Computed values

| Formula | Symmetry | System | Method | Remark | Result |
|---|---|---|---|---|---|
| zinc blende boron nitride | - | interstitial antimony atom, in the energetically most favorable arrangement on its migration route | DFT (PBEsol) | depends on the cell's size; a rival form or path lies close; not checked against measurements | lowest principal value of the elastic dipole (positive if it expands the crystal) (charge +3, Fermi level at the valence band top) 53.1 eV; middle principal value of the elastic dipole (positive if it expands the crystal) (charge +3, Fermi level at the valence band top) 61.8 eV; highest principal value of the elastic dipole (positive if it expands the crystal) (charge +3, Fermi level at the valence band top) 61.8 eV |
| zinc blende gallium antimonide | - | beryllium substituting for gallium complexed with a vacancy on the antimony sublattice, most favourable atomic arrangement for each defect charge | r2SCAN meta-GGA | not checked against measurements | lowest principal value of the elastic dipole (positive if it expands the crystal) (charge +2, Fermi level at the valence band top) 5.1 eV; middle principal value of the elastic dipole (positive if it expands the crystal) (charge +2, Fermi level at the valence band top) 5.1 eV; highest principal value of the elastic dipole (positive if it expands the crystal) (charge +2, Fermi level at the valence band top) 6.0 eV |
| silicon-I | - | tellurium substitutional complexed with a tellurium substitutional, most favourable atomic arrangement for each defect charge | r2SCAN meta-GGA | - | lowest principal value of the elastic dipole (positive if it expands the crystal) (charge +2, Fermi level at the valence band top) 14.0 eV; middle principal value of the elastic dipole (positive if it expands the crystal) (charge +2, Fermi level at the valence band top) 14.0 eV; highest principal value of the elastic dipole (positive if it expands the crystal) (charge +2, Fermi level at the valence band top) 20.9 eV |
| fluorite-type cobalt disilicide | - | yttrium substituting for cobalt | RPBE | not checked against measurements | lowest principal value of the elastic dipole (positive if it expands the crystal) 20.4 eV; middle principal value of the elastic dipole (positive if it expands the crystal) 27.4 eV; highest principal value of the elastic dipole (positive if it expands the crystal) 27.5 eV |
| monoclinic HfO2 | P21/c | La on Hf's site next to interstitial H, in its lowest form at each charge | DD-r²SCAN | not checked against measurements | lowest principal value of the elastic dipole (positive if it expands the crystal) (charge 0) 12.9 eV; middle principal value of the elastic dipole (positive if it expands the crystal) (charge 0) 23.1 eV; highest principal value of the elastic dipole (positive if it expands the crystal) (charge 0) 24.8 eV |
| wurtzite ZnO | P63mc | Na on Zn's site next to Na on Zn's site, in its lowest form at each charge | HSEsol | the pair may not be bound; not checked against measurements | lowest principal value of the elastic dipole (positive if it expands the crystal) (charge -2, Fermi level at the valence band top) 8.4 eV; middle principal value of the elastic dipole (positive if it expands the crystal) (charge -2, Fermi level at the valence band top) 10.4 eV; highest principal value of the elastic dipole (positive if it expands the crystal) (charge -2, Fermi level at the valence band top) 10.4 eV |
| zinc blende ZnSe | F-43m | lithium substituting for zinc complexed with nitrogen substituting for selenium, most favourable atomic arrangement for each defect charge | HSE06 hybrid DFT | not checked against measurements | lowest principal value of the elastic dipole (positive if it expands the crystal) (charge -1, Fermi level at the valence band top) -8.5 eV; middle principal value of the elastic dipole (positive if it expands the crystal) (charge -1, Fermi level at the valence band top) -8.5 eV; highest principal value of the elastic dipole (positive if it expands the crystal) (charge -1, Fermi level at the valence band top) -6.1 eV |
| rutile tin dioxide | - | aluminum substituting for tin complexed with indium substituting for tin, most favourable atomic arrangement for each defect charge | HSE06 hybrid DFT | the supercell may bias an open shell's anisotropy; not checked against measurements | lowest principal value of the elastic dipole (positive if it expands the crystal) (charge -1, Fermi level at the valence band top) -6.1 eV; middle principal value of the elastic dipole (positive if it expands the crystal) (charge -1, Fermi level at the valence band top) -5.4 eV; highest principal value of the elastic dipole (positive if it expands the crystal) (charge -1, Fermi level at the valence band top) 0.4 eV |
| CuAu-I ordered In0.5Ga0.5As | - | interstitial sulfur atom, ordered alloy, lowest-energy configuration along the migration path | r2SCAN meta-GGA | a rival form or path lies close; not checked against measurements | lowest principal value of the elastic dipole (positive if it expands the crystal) (charge 0) 3.1 eV; middle principal value of the elastic dipole (positive if it expands the crystal) (charge 0) 5.9 eV; highest principal value of the elastic dipole (positive if it expands the crystal) (charge 0) 17.4 eV |
| c-boron arsenide | - | vanadium substituting for boron, most favourable atomic arrangement for each defect charge | HSE06 hybrid DFT | not checked against measurements | lowest principal value of the elastic dipole (positive if it expands the crystal) (charge -1, Fermi level at the valence band top) 10.8 eV; middle principal value of the elastic dipole (positive if it expands the crystal) (charge -1, Fermi level at the valence band top) 10.8 eV; highest principal value of the elastic dipole (positive if it expands the crystal) (charge -1, Fermi level at the valence band top) 11.1 eV |
| alpha-quartz silica | - | sulfur substituting for oxygen complexed with an interstitial hydrogen atom, most favourable atomic arrangement for each defect charge | DD-r²SCAN | not checked against measurements | lowest principal value of the elastic dipole (positive if it expands the crystal) (charge -1, Fermi level at the valence band top) 6.3 eV; middle principal value of the elastic dipole (positive if it expands the crystal) (charge -1, Fermi level at the valence band top) 8.2 eV; highest principal value of the elastic dipole (positive if it expands the crystal) (charge -1, Fermi level at the valence band top) 11.2 eV |
| 4H-silicon carbide | P63mc | carbon antisite on the silicon site complexed with a vacancy on the silicon sublattice, most favourable atomic arrangement for each defect charge | DD-r²SCAN | the spin is unsure; not checked against measurements | lowest principal value of the elastic dipole (positive if it expands the crystal) (charge -1, Fermi level at the valence band top) -13.8 eV; middle principal value of the elastic dipole (positive if it expands the crystal) (charge -1, Fermi level at the valence band top) -12.1 eV; highest principal value of the elastic dipole (positive if it expands the crystal) (charge -1, Fermi level at the valence band top) -4.0 eV |
| zinc-blende InP | F-43m | Be on In's site next to Si on In's site, in its lowest form at each charge | r2SCAN meta-GGA | - | lowest principal value of the elastic dipole (positive if it expands the crystal) (charge 0) -17.9 eV; middle principal value of the elastic dipole (positive if it expands the crystal) (charge 0) -17.8 eV; highest principal value of the elastic dipole (positive if it expands the crystal) (charge 0) -17.2 eV |
| zinc blende gallium arsenide | F-43m | arsenic antisite on the gallium site complexed with selenium substituting for arsenic, most favourable atomic arrangement for each defect charge | DD-r²SCAN | - | lowest principal value of the elastic dipole (positive if it expands the crystal) (charge +1, Fermi level at the valence band top) 0.9 eV; middle principal value of the elastic dipole (positive if it expands the crystal) (charge +1, Fermi level at the valence band top) 0.9 eV; highest principal value of the elastic dipole (positive if it expands the crystal) (charge +1, Fermi level at the valence band top) 15.0 eV |
| Cu2O (cuprous oxide) | Pn-3m | magnesium substituting for copper complexed with a vacancy on the oxygen sublattice, most favourable atomic arrangement for each defect charge | r2SCAN meta-GGA | not checked against measurements | lowest principal value of the elastic dipole (positive if it expands the crystal) (charge -1, Fermi level at the valence band top) -28.4 eV; middle principal value of the elastic dipole (positive if it expands the crystal) (charge -1, Fermi level at the valence band top) -23.1 eV; highest principal value of the elastic dipole (positive if it expands the crystal) (charge -1, Fermi level at the valence band top) -18.9 eV |
| B1 magnesium oxide | - | aluminum substituting for magnesium complexed with lithium substituting for magnesium, most favourable atomic arrangement for each defect charge | DD-r²SCAN | not checked against measurements | lowest principal value of the elastic dipole (positive if it expands the crystal) (charge 0) -6.1 eV; middle principal value of the elastic dipole (positive if it expands the crystal) (charge 0) -5.0 eV; highest principal value of the elastic dipole (positive if it expands the crystal) (charge 0) -4.9 eV |
| monoclinic zirconia | - | strontium substituting for zirconium complexed with an interstitial hydrogen atom, most favourable atomic arrangement for each defect charge | r2SCAN meta-GGA | the pair may not be bound; not checked against measurements | lowest principal value of the elastic dipole (positive if it expands the crystal) (charge -3, Fermi level at the valence band top) 15.6 eV; middle principal value of the elastic dipole (positive if it expands the crystal) (charge -3, Fermi level at the valence band top) 17.3 eV; highest principal value of the elastic dipole (positive if it expands the crystal) (charge -3, Fermi level at the valence band top) 28.7 eV |
| diamond-cubic Ge | Fd-3m | In on Ge's site next to S on Ge's site, in its lowest form at each charge | HSE06 hybrid DFT | - | lowest principal value of the elastic dipole (positive if it expands the crystal) (charge +1, Fermi level at the valence band top) 4.2 eV; middle principal value of the elastic dipole (positive if it expands the crystal) (charge +1, Fermi level at the valence band top) 5.4 eV; highest principal value of the elastic dipole (positive if it expands the crystal) (charge +1, Fermi level at the valence band top) 5.4 eV |
| theta-Al2O3 | C2/m | interstitial N, in the lowest form on its migration path | r2SCAN meta-GGA | a rival form or path lies close; not checked against measurements | lowest principal value of the elastic dipole (positive if it expands the crystal) (charge -3, Fermi level at the valence band top) 10.4 eV; middle principal value of the elastic dipole (positive if it expands the crystal) (charge -3, Fermi level at the valence band top) 26.2 eV; highest principal value of the elastic dipole (positive if it expands the crystal) (charge -3, Fermi level at the valence band top) 28.6 eV |
| bixbyite indium oxide | Ia-3 | carbon substituting for oxygen complexed with germanium substituting for indium, most favourable atomic arrangement for each defect charge | DD-r²SCAN | not checked against measurements | lowest principal value of the elastic dipole (positive if it expands the crystal) (charge +3, Fermi level at the valence band top) 0.0 eV; middle principal value of the elastic dipole (positive if it expands the crystal) (charge +3, Fermi level at the valence band top) 13.2 eV; highest principal value of the elastic dipole (positive if it expands the crystal) (charge +3, Fermi level at the valence band top) 19.5 eV |
| wurtzite aluminum nitride | - | hafnium substituting for aluminum complexed with zirconium substituting for aluminum, most favourable atomic arrangement for each defect charge | HSE06 hybrid DFT | not checked against measurements | lowest principal value of the elastic dipole (positive if it expands the crystal) (charge 0) 11.9 eV; middle principal value of the elastic dipole (positive if it expands the crystal) (charge 0) 29.6 eV; highest principal value of the elastic dipole (positive if it expands the crystal) (charge 0) 30.4 eV |
| wurtzite BeO | P63mc | Ni on Be's site next to a vacancy of Be, in the lowest form on its migration path | r2SCAN meta-GGA | a rival form or path lies close; the supercell may bias an open shell's anisotropy; not checked against measurements | lowest principal value of the elastic dipole (positive if it expands the crystal) (charge -2, Fermi level at the valence band top) 9.5 eV; middle principal value of the elastic dipole (positive if it expands the crystal) (charge -2, Fermi level at the valence band top) 14.1 eV; highest principal value of the elastic dipole (positive if it expands the crystal) (charge -2, Fermi level at the valence band top) 25.7 eV |
| quartz-type germanium dioxide | - | interstitial tin atom, in the energetically most favorable arrangement on its migration route | HSE06 hybrid DFT | not checked against measurements | lowest principal value of the elastic dipole (positive if it expands the crystal) (charge +2, Fermi level at the valence band top) 1.2 eV; middle principal value of the elastic dipole (positive if it expands the crystal) (charge +2, Fermi level at the valence band top) 3.9 eV; highest principal value of the elastic dipole (positive if it expands the crystal) (charge +2, Fermi level at the valence band top) 10.8 eV |
| beta-silicon nitride | - | boron substituting for silicon complexed with hafnium substituting for silicon, most favourable atomic arrangement for each defect charge | DD-r²SCAN | not checked against measurements | lowest principal value of the elastic dipole (positive if it expands the crystal) (charge -1, Fermi level at the valence band top) 0.5 eV; middle principal value of the elastic dipole (positive if it expands the crystal) (charge -1, Fermi level at the valence band top) 12.0 eV; highest principal value of the elastic dipole (positive if it expands the crystal) (charge -1, Fermi level at the valence band top) 13.0 eV |